compound & case & theory & remark & result \\
\hline
the reaction SiCl3* → SiCl2* + Cl* on Si-terminated C49-TiSi2(021) (axes a < c < b) & - & harmonic transition-state theory on optB88-vdW//rev-vdW-DF2 & the same calculation in rev-vdW-DF2 missed its lab check on barriers & log10 kf(200 °C) in s⁻¹ 8.1; log10 kf(300 °C) in s⁻¹ 8.9; log10 kf(400 °C) in s⁻¹ 9.4; base-10 logarithm of the per-site reverse rate constant in s⁻¹ at 300 °C and unit coverages 4.6 \\
CCHCCHC(a) → CCHC(a) + CHC(a) on oxygen-precovered ruthenium (0001) at 9.8 O nm⁻² & slab area 1.02 × 10⁻¹⁴ cm² per cell & harmonic transition-state theory on rev-vdW-DF2 & this method missed its lab check on clean surfaces' barriers; the layer rearranges into a higher form than its reference, and a lower one may exist; no saddle was found on the path & log10 kf(200 °C) in s⁻¹ -4.8; log10 kf(300 °C) in s⁻¹ -1.5; log10 kf(400 °C) in s⁻¹ 0.8; base-10 logarithm of the per-site reverse rate constant in s⁻¹ at 300 °C and unit coverages 2.9 \\
Mo(CO)(NO)* dissociation into Mo(NO)* and CO* on Mo(321) & - & harmonic transition-state theory on r²SCAN+rVV10//rev-vdW-DF2 & the same calculation in rev-vdW-DF2 missed its lab check on barriers; a lower path, on which other bonds change too, may exist & log10 kf(200 °C) in s⁻¹ 4.1; log10 kf(300 °C) in s⁻¹ 5.7; log10 kf(400 °C) in s⁻¹ 6.8 \\
the reaction SiHCl3* → SiCl3* + H* on Rh(211) & - & harmonic transition-state theory on optB88-vdW//rev-vdW-DF2 & the same calculation in rev-vdW-DF2 missed its lab check on barriers; it probably has a faster way to split; further bonds break past the saddle & log10 kf(200 °C) in s⁻¹ 12.1; log10 kf(300 °C) in s⁻¹ 12.2; log10 kf(400 °C) in s⁻¹ 12.3; base-10 logarithm of the per-site reverse rate constant in s⁻¹ at 300 °C and unit coverages -2.1; log₁₀ of the surface reaction probability per collision from the gas phase at 300 °C 0.0 \\
surface reaction CCHCHCCCHC_ads → CHCHCCCHC_ads + C_ads over Ir(211) & - & harmonic transition-state theory on RPBE//rev-vdW-DF2 & - & log10 kf(200 °C) in s⁻¹ -0.3; log10 kf(300 °C) in s⁻¹ 2.0; log10 kf(400 °C) in s⁻¹ 3.7; base-10 logarithm of the per-site reverse rate constant in s⁻¹ at 300 °C and unit coverages -0.2 \\
reaction ScBr3* + H* → ScBr2* + HBr* on the Al/Sc-terminated Al3Sc(111) surface & - & harmonic transition-state theory on r²SCAN+rVV10//rev-vdW-DF2 & the same calculation in rev-vdW-DF2 missed its lab check on barriers; no saddle, and the path may rise further & log10 of the forward rate constant in s⁻¹ at 200 °C, per site at unit coverages -14.6; log10 of the forward rate constant in s⁻¹ at 300 °C, per site at unit coverages -9.4; log10 of the forward rate constant in s⁻¹ at 400 °C, per site at unit coverages -5.8 \\
Cl–H bond scission in HCl* to give Cl* and H* on Si-terminated tetragonal MoSi2(112) in the presence of 14.5 preadsorbed O per nm² & slab area 1.24 × 10⁻¹⁴ cm² per cell & harmonic transition-state theory on RPBE//rev-vdW-DF2 & the surface itself rearranges; the layer has a lower arrangement that the search missed; the layer rearranges into a higher form than its reference, and a lower one may exist; may include a further rebuilding of the surface & log10 kf(200 °C) in s⁻¹ 2.5; log10 kf(300 °C) in s⁻¹ 4.0; log10 kf(400 °C) in s⁻¹ 5.1 \\
reaction Cu(hfac)2* → Cu(CF3C(O)CC(CF3)O)(hfac)* + H* on Al-terminated θ-CuAl2(001) precovered with 1.1 hfac per nm² & 1.83 nm² cell, hfac: hexafluoroacetylacetonate & harmonic transition-state theory on RPBE//rev-vdW-DF2 & the surface itself rearranges; the layer rearranges into a higher form than its reference, and a lower one may exist; may be too fast, as any rise to the separated fragments isn't counted & log10 kf(200 °C) in s⁻¹ -10.0; log10 kf(300 °C) in s⁻¹ -5.8; log10 kf(400 °C) in s⁻¹ -2.9; log10 γ (reaction probability per gas-phase collision with the surface, no blocking by the layer, 300 °C) -12.0 \\